Simulation summary

InGaZnO4 in the amorphous phase, O atom (bonded to 2 In, 1 Ga and 1 Zn; to 2 In and 1 Ga without the defect; 2.85 Å from the defect) at interstitial H (charge -1; as a hydroxyl; nearest metals In at 2.4 Å, Zn at 2.5 Å, Ga at 2.6 Å, Zn at 2.9 Å and In at 3.0 Å); LAK on r²SCAN geometries (remark: such values missed their lab check; a learned potential made the glass; the structure isn't a minimum in HSE06; it may ionize in a larger cell; metals trap two of the electrons, and in HSE06 such forms are almost never as stable as charge +1); quadrupole coupling C_Q of ¹⁷O 3.78 MHz